Crystal & Space group & System & Functional & E_coh [eV per atom] & measured \\
\hline
Cr2AlC MAX phase & P63/mmc & - & r2SCAN+rVV10 & 4.88 & - \\
Heusler Co2MnSn & - & - & r²SCAN & 4.09 & - \\
barium pentatitanate & P21/c & - & r²SCAN & 6.71 & - \\
alpha-molybdenum(VI) oxide & - & - & r2SCAN+rVV10 & 5.71 & cohesive energy = 2136 kJ/mol (orthorhombic, atomization energy at 0 K) \\
scheelite-type potassium periodate & - & - & r2SCAN+rVV10 & 3.10 & - \\
Tl3AsS4 fangite & - & - & r²SCAN & 2.99 & - \\
w-aluminum nitride & - & - & r2SCAN+rVV10 & 5.95 & cohesive energy = 267 kcal/mol \\
B2 TiOs & - & r2SCAN-optimized structure & RPA & 7.35 & - \\
1T-zirconium disulfide & - & - & r²SCAN & 5.66 & cohesive energy = 5.98 eV per atom (heats of formation) \\
wolframite indium niobate & - & - & r2SCAN+rVV10 & 6.03 & - \\
lawsonite (CaAl2Si2O7(OH)2·H2O) & Cmcm & - & r²SCAN & 5.52 & - \\
LTB & I41cd & - & r²SCAN & 6.27 & - \\